{"formula": "potassium cobalt trifluoride (KCoF3)", "sg": "P4/mmm", "xc": "LDA", "magnetization M [μB per atom]": 0.00}